Ca2ZnAs2 (Pm) by r2SCAN+rVV10 -> volume per atom 23 Å^3/atom
Li₃(O₂)F (R3̄c) by the Bethe-Salpeter equation for an X-ray absorption spectrum (on r2SCAN's bands) -> BSE absorption cross-section at the first O K-edge peak 5.75 Mb
Pt5P5HS5Cl2 (Cc), (010) surface by r2SCAN -> E_surf 0.9 J/m^2
ScTi₃C₄(2 2 1) surface (Pm3̄m) by r2SCAN -> E_surf 2.1 J/m^2